Simulation summary

At the LAK with a full core hole on r²SCAN geometries level, an O atom (neighbours Zn at 1.86 Å (which has 4 O), Zn at 1.91 Å (4 O), In at 2.11 Å (5 O)) in low-density amorphous InGaZnO4 (5.24 g/cm³) (pristine, quenched model 3, 1 eV broadening, energies calibrated against the measured ZnO peak) (remark: such values missed their lab check; a learned potential made the glass) shows an onset of the O K-edge absorption (where the cross-section reaches 0.25 Mb) of 531.47 eV, a centroid of the O K-edge absorption (over 528 to 548 eV) of 538.45 eV, a peak energy of the O K-edge absorption (1st of 3 peaks) of 533.7 eV, a peak energy of the O K-edge absorption (2nd of 3 peaks) of 536.4 eV and a peak energy of the O K-edge absorption (3rd of 3 peaks) of 547.5 eV.